DFT results

Ca₄Mg₃Al (P4/mmm, #123) was studied in r2SCAN, where its ε2 at 0.5 eV excluding the intraband (Drude) term equals 59, its ε2 at 0.75 eV excluding the intraband (Drude) term equals 18, its ε2 at 1 eV excluding the intraband (Drude) term equals 9.3, its ε2 at 1.25 eV excluding the intraband (Drude) term equals 9.4, its ε2 at 1.5 eV excluding the intraband (Drude) term equals 12 and its ε2 at 2 eV excluding the intraband (Drude) term equals 10.
Within r2SCAN, Y₂Cu₂Sb (P4/mbm, #127) is found to have a nearest-neighbour spacing d(Cu–Cu) of 2.43 Å, a distance between the nearest copper and antimony atoms of 2.87 Å and a distance between the nearest yttrium and copper atoms of 2.95 Å.
Ca3Ir2In3 (Pnma) was studied in r2SCAN, where its D(EF) equals 0.50 per eV per atom.
HgInZrI6 (P312) was studied in r2SCAN+rVV10, where its magnitude of ms(In) with SOC equals 0.20 μ_B and its magnitude of ms(Zr) with SOC equals 0.24 μ_B.
MnHfF₆ (R3̄, #148) was studied in HSE06, where its calculated electronic band gap equals 6.23 eV.
Zr4VGa3 (I4/mcm) was studied in r2SCAN, where its ΔEf equals -0.55 eV/atom.
Rb₂Ce₂S₅ (Cmce, #64) was studied in r2SCAN+rVV10, where its distance between the nearest cerium and sulfur atoms equals 2.70 Å and its distance between the nearest rubidium and sulfur atoms equals 3.29 Å.
SrLaIr (P2₁/m, #11) was studied in r2SCAN, where its N(EF) including spin-orbit coupling equals 0.40 per eV per atom.
Within r2SCAN, V₄MoPt₅ (P4/mmm, #123) is found to have a log-log slope of magnetic moment versus volume of 6.12 and a bulk modulus (K) of 210 GPa.
Within r2SCAN, Pd3Au2Zn4 (C2/m) is found to have a (ρλ)_max (worst transport axis) of 13.2 ×10⁻¹⁶ Ω m².
Within r2SCAN+rVV10 shifted to the HSE06 gap, KHoZnSe₃ (Cmcm, #63) (remark: 4f levels left out) is found to have an E_onset (direct absorption, α = 1/μm) of 3.18 eV, a calculated onset–gap separation (E_onset − E_gap) of 0.19 eV, an E_onset (direct absorption, α = 10/μm) of 3.69 eV, an optical absorption coefficient for vertical transitions at a wavelength of 589 nm of 0.00 per μm and a limiting efficiency of a 0.5-micrometre-thick solar cell based on the direct absorption spectrum of 2.7 %.
Within r2SCAN+rVV10, CsNa₂Pu₂Br₇ (I4/mmm, #139) is found to have a calculated E_gap with SO coupling of 0.00 eV.
C₁₀H₁₀N₄O₂ (C2/c, #15) was studied in r2SCAN+rVV10, where its single-crystal elastic constant C11 equals 14.0 GPa, its single-crystal elastic constant C12 equals 6.7 GPa, its single-crystal elastic constant C13 equals 8.4 GPa, its single-crystal elastic constant C22 equals 21.3 GPa, its single-crystal elastic constant C23 equals 12.4 GPa and its single-crystal elastic constant C33 equals 48.5 GPa.
Cu₂ZrTeSe₂ (C2/m, #12) was studied in r2SCAN, where its distance between the nearest copper and selenium atoms equals 2.40 Å, its distance between the nearest copper and tellurium atoms equals 2.55 Å and its distance between the nearest zirconium and selenium atoms equals 2.66 Å.
Within HSE06, RbUIrO₆ (Imma, #74) is found to have a calculated electronic band gap of 1.15 eV.
Within r2SCAN+U, Na₄PuO₄(OH)₃·2H₂O (P1̄, #2) is found to have a mean net atomic charge of Na from Bader analysis of 0.89 e, a mean net atomic charge of Pu from Bader analysis of 2.75 e, a mean net atomic charge of O from Bader analysis of -1.17 e and a mean net atomic charge of H from Bader analysis of 0.60 e.
Y₉Mg₄Co (P6₃/mmc, #194) was studied in r2SCAN (remark: metallic, and in good metals electrons carry most of the heat), where its bulk/shear modulus ratio equals 1.77, its longitudinal wave velocity equals 4.44 km/s, its transverse acoustic velocity equals 2.52 km/s, its vm equals 2.80 km/s, its Debye temperature (ΘD) equals 274 K and its minimum lattice thermal conductivity κ_min equals 0.57 W/(m K).
Within r2SCAN, NaAlH₂ (Pm, #6) is found to have a b-axis hole mass mh,b of 0.11 m0, a mh* (∥ a) of 2.4 m0 and a hole effective mass mh* normal to the (001) plane of 32 m0.
Within r2SCAN+U, beta-lithium vanadyl phosphate is found to have a V 3d electron count per atom (filled states) of 3.0, an occupied V 3d band center relative to the valence band maximum of -3.49 eV, a P 3p electron count per atom (filled states) of 1.0, an occupied P 3p band center relative to the valence band maximum of -6.37 eV, an O 2p electron count per atom (filled states) of 5.0 and an occupied O 2p band center relative to the valence band maximum of -4.01 eV.
Nd₄V₅Si₄O₂₂ (P1̄, #2) was studied in r2SCAN+U, where its single-crystal elastic constant C24 equals 7.1 GPa, its single-crystal elastic constant C25 equals 5.2 GPa, its single-crystal elastic constant C26 equals 0.2 GPa, its single-crystal elastic constant C34 equals 4.0 GPa, its single-crystal elastic constant C35 equals 0.3 GPa and its single-crystal elastic constant C36 equals 0.3 GPa.
Y3ScFe8 (R3m) was studied in r2SCAN, where its ΔEf equals 0.00 eV/atom.
K2VBr4F2 (I4/mmm) was studied in HSE06, where its calculated electronic band gap equals 2.50 eV.
MnMoS4 (Cmm2) was studied in r2SCAN+rVV10 shifted to the HSE06 gap, where its calculated onset–gap separation (E_onset − E_gap) equals 0.81 eV, its E_onset (direct absorption, α = 10/μm) equals 1.45 eV, its optical absorption coefficient for vertical transitions at a wavelength of 589 nm equals 22 per μm and its limiting efficiency of a 0.5-micrometre-thick solar cell based on the direct absorption spectrum equals 1.4 %.
BaAl₂ (Imma, #74) was studied in r2SCAN, where its D(EF) equals 0.11 per eV per atom.
Ca2CeMoO6 (P21/c) was studied in r2SCAN+U, where its distance between the nearest molybdenum and oxygen atoms equals 2.02 Å, its distance between the nearest cerium and oxygen atoms equals 2.18 Å and its distance between the nearest calcium and oxygen atoms equals 2.34 Å.
Within r2SCAN+U, ZnCrF₅ (C2/c, #15) is found to have an average volume per atom of 12.1 A^3/atom.
Sc₉InAl₂ (P4/mmm, #123) was studied in r2SCAN, where its ΔEf equals -0.29 eV/atom.
Within r2SCAN, LaIrSn (Pnma, #62) is found to have a N(EF) including spin-orbit coupling of 0.56 per eV per atom.
Within r2SCAN, ScCrN₂ (R3̄m, #166) is found to have a maximum spin moment within an atomic sphere of 2.31 μ_B.
Within r2SCAN+rVV10 shifted to the HSE06 gap, FrKTl₂Cl₈ (I4̄, #82) is found to have a refractive index perpendicular to the c axis at 589 nm of 1.81 and a refractive index at 589 nm for light polarized along c of 1.79.
Within r2SCAN, Y₃Pd₁₃B₂ (P6/mmm, #191) is found to have an yttrium 4d density of states at the Fermi energy per eV per yttrium atom of 0.32, a palladium 4d density of states at the Fermi energy per eV per palladium atom of 0.22 and a boron 2p density of states at the Fermi energy per eV per boron atom of 0.27.
HoNiGa (Pnma, #62) was studied in r2SCAN, where its holmium 5d density of states at the Fermi energy per eV per holmium atom equals 0.55, its nickel 3d density of states at the Fermi energy per eV per nickel atom equals 0.40, its gallium 4s density of states at the Fermi energy per eV per gallium atom equals 0.034 and its gallium 4p density of states at the Fermi energy per eV per gallium atom equals 0.55.